Crystal & Symmetry & System & Method & Remark & Result \\
\hline
α-cristobalite SiO2(101) with 4.9 single silanols per nm² & - & N atom (in C4H12N2Si; bonded to 2 C and Si) of the adsorbed product of the step O-SiH(NMe2)2* + H → O-Si(NMe2)2* + H2 (earlier: SiH(NMe2)3 binds at O-H and loses NMe2 as HNMe2), coverage 0.61 per nm² & r2SCAN+rVV10 & the product may have lower forms & N–C bond length 1.45 Å; N–Si bond length 1.71 Å; Δz above the uppermost heavy atom of the adsorbate-free surface 2.1 Å \\
4H-SiC & P6$_{3}$mc & pair made of P replacing C and an interstitial N atom (P$_{\mathrm{C}}$–N$_{\mathrm{i}}$), 4H polytype, charge 0, C1 symmetry & r2SCAN & - & nitrogen–carbon bond distance in the defect center 1.433 Å; net integrated spin magnetization 0 μ_B \\